Q: What does r²SCAN+rVV10 give for the reaction Ge-H* + MoOCl4 → Ge-(MoOCl4·H)* on Si0.5Ge0.5(100) surface with each dimer's Si bearing OH and its Ge bearing H, on alternate sides of the dimer row (1.22 nm² surface unit cell) (remark: one random arrangement of the alloy)?
A: The dTS(H–Mo) of the bond formed in the reaction is 1.75 Å, the dTS(O–Ge) of the bond formed in the reaction is 2.04 Å, the dTS(Ge–H) of the bond cleaved in the reaction is 1.89 Å and the lower bound on the imaginary frequency along the reaction coordinate at the transition state is 179 cm-1.